First-principles data

crystal, space group, case, functional, result
CsRbPa2Se6, "Amm2, #38", -, r2SCAN, mass per unit volume 5.75 g cm⁻³; formation energy with respect to competing phases 9 meV atom⁻¹; atomisation energy per atom 4.56 eV/atom
double perovskite LiLa2IrO6, -, -, r2SCAN, magnetic moment per atom 0.00 μB/atom
PaNbO4Cl2, "P-1, #2", no spin, r2SCAN+rVV10, theoretical energy gap 2.94 eV
trirutile-type Li2TiF6, -, -, r2SCAN, formation energy from the elements -3.51 eV/atom